First-principles data

antiperovskite Mn3InN, V_N (q = 0) defect, in the nitrogen-rich limit by r2SCAN => defect formation enthalpy ΔHf 1.61 eV
monoclinic BaBeSiO4 (space group Cm, #8), V_O (q = 0) defect, in the oxygen-rich limit by r2SCAN => defect formation enthalpy ΔHf 6.38 eV